[r2SCAN+rVV10//rev-vdW-DF2] ring-C6 adsorbed on Al/Co-terminated CoAl(110), ring-C6: a ring of bare carbon atoms (remark: the same calculation in rev-vdW-DF2 missed its lab check; the slab's lower magnetic state isn't used): formation energy w.r.t. CH4(g) + H2(g) = 12.38 eV
[ωB97X-D3(BJ)] gaseous CoH(chd)⁺, doublet, rearranged, cation of: (1,3-cyclohexadiene)hydridocobalt: vibrational zero-point energy = 3.699 eV
[ωB97M-V//r2SCAN+rVV10] alpha-cristobalite SiO2 (101) surface, single silanol coverage 4.9 /nm², reaction O-SiMe2(NMe2)* + H → O-SiMe(NMe2)* + CH4 (ligand's removal by a hydrogen atom; following O-H* + SiMe2(NMe2)2 → O-SiMe2(NMe2)* + HNMe2; the grafted Si is bonded to one O of the surface), 1.63 nm² cell (remark: not checked against measurements): activation barrier relative to the adsorbed state = 1.35 eV, ETS relative to separated reactants = 1.39 eV, reverse reaction barrier relative to the adsorbed product state = 2.06 eV, energetic span of the reaction path, desorption included (largest rise from any state to a later one) = 1.39 eV
[ωB97M-V//ωB97X-D3(BJ)] the gas-phase ion-pair formation e⁻ + C2F4 → C2F3⁺ + F⁻ + e⁻, parent molecule: tetrafluoroethylene (remark: not checked against measurements; a ground state's spin is unsure): Eth (thermochemical, 0 K) = 12.03 eV